- a-InGaZnO4 (low density, 5.24 g/cc), O atom (bonded to 2 Ga and 1 Zn at 1.83 to 1.93 Å), defect-free, quenched sample 8: r2SCAN with semicore states (remark: such values missed their lab check; a learned potential made the glass) ¹⁷O quadrupolar coupling constant C_Q 4.39 MHz
- Si(100)-(2×1), with one H on each dimer atom, C atom (in C6H18N3Sn; bonded to 3 H and N; one of 6 alike) of the adsorbed product of the step Si-H* + Sn(NMe2)4 → Si-Sn(NMe2)3* + HNMe2, coverage 0.85 per nm²: r2SCAN ΔSCF on r2SCAN+rVV10 geometries (remark: its lab check passed, but had no case like this; the product may have lower forms) C 1s core-electron binding energy (CEBE) from the adsorbate-free substrate's vacuum level on a scale anchored to one measured line 289.85 eV